Q: What does PBEsol give for Zr4CuZn in P4/mmm?
A: The E_form is -0.16 eV atom⁻¹.

Task: estimate the PBEsol result for Al3BP3Sb in Amm2, #38.
Answer: E_form -0.28 eV atom⁻¹

Task: estimate the HSE06 result for MgIn2ZnF6 in Fm-3m.
Answer: E_form -2.46 eV atom⁻¹

Task: estimate the AM05 result for ordered La2S2Te0.5Se0.5 in C2/m, #12.
Answer: E_form -2.02 eV atom⁻¹